Computed values

compound; space group; system; method; remark; result
diamond cubic elemental silicon; Fd-3m, #227; substitutional Ag atom, charge -2, spin 1/2, about C1 symmetry, nucleus: Ag with 4 Si at 2.40 to 2.44 Å, part of the defect, 2.44 Å from the atom with the most spin; HSE06; -; "spin density integrated over the atom's Voronoi cell 0.167 electrons; l = 0 projected spin population in the atom's PAW sphere -0.001 electrons; l = 1 component of the spin population in the atom's PAW sphere 0.026 electrons; Nd↑ − Nd↓ in the atom's PAW sphere 0.044 electrons"
4H-SiC; P63mc; vacancy of C next to interstitial H, 4H polytype, charge 0, spin 1/2, on the quasi-cubic site of C, about Cs symmetry, nucleus: Si with 1 H at 1.75 Å and 3 C at 1.87 to 1.90 Å, with the most spin; DD-PBE0 on HSE06 geometries; -; spin density integrated over the atom's Voronoi cell 0.264 electrons
α-quartz SiO2; P3221; C on Si's site next to P on Si's site, charge 0, spin 1/2, about C1 symmetry, nucleus: C with 3 O at 1.35 to 1.37 Å, part of the defect and with the most spin; r2SCAN on HSE06 geometries; this charge is never the stable one; spin density integrated over the atom's Voronoi cell 0.664 electrons
monoclinic HfO2; P21/c; F on O's site next to interstitial N, charge +1, spin 1/2, on the O site with 3 Hf at a mean 2.08 Å, about C1 symmetry, nucleus: Hf with 7 O at 2.04 to 2.31 Å and 1 N at 2.78 Å, 2.78 Å from the atom with the most spin; HSE06; this charge is never the stable one; "spin density integrated over the atom's Voronoi cell 0.002 electrons; Nd↑ − Nd↓ in the atom's PAW sphere 0.001 electrons"
β-trisilicon tetranitride; -; Si-site Fe, charge -1, spin 5/2, about Cs symmetry, nucleus: Si with 4 N at 1.68 to 1.75 Å, 3.05 Å from the atom with the most spin, mean of 2 alike; HSE06; -; "spin density integrated over the atom's Voronoi cell 0.014 electrons; l = 0 projected spin population in the atom's PAW sphere 0.002 electrons; l = 1 component of the spin population in the atom's PAW sphere 0.004 electrons; Nd↑ − Nd↓ in the atom's PAW sphere 0.005 electrons"